| Formula | Space group | Case | Method | Remark | Result | experimental value |
|---|---|---|---|---|---|---|
| Ni₂InSb | Immm, No. 71 | - | GGA-PBEsol | doubtful | average volume per atom 15.9 Å³/atom | - |
| LaB₆ | Pm-3m, No. 221 | (001)-plane biaxial strain: -1.5% | vdW-DF-cx | - | DOS within ~0.2 eV of EF 0.123 states/eV per atom | - |
| ordered Ba₁.₅Sr₀.₅ZrO₄ | Amm2, No. 38 | - | MACE-MPA-0 (machine-learned potential) | - | enthalpy of formation -3.19 eV per atom | - |
| MgCd2S3 | I-4m2 | - | GGA-PBE | - | ρ_calc 3.819 g cm⁻³; average nearest-neighbor distance 2.518 Å; a-axis length 4.145 Å; c-axis length 17.48 Å; average S-site bond length (4 nearest neighbors) 2.534 Å | - |
| ordered KCl₀.₅Br₀.₅ | R-3m, No. 166 | - | SevenNet-l3i5+D3(BJ) (machine-learned potential) | - | lowest zone-centre optic mode frequency (negative when imaginary) 83.99 1/cm | - |
| γ-GeTe | Pnma, No. 62 | (001)-plane biaxial strain: +2% | DFT-LDA | - | computed bandgap 0.61 eV | unstrained GeTe (R3m): optical gap 0.5 eV |
| Tl2ClBr | P4/mmm | - | DFT-LDA | - | elastic-constant Debye temperature TD 144.2 K | - |
| Fe₇Co | Immm, No. 71 | (001)-plane biaxial strain: +1% | MEAM (force field) | - | average volume per atom 11.8 Å³/atom | - |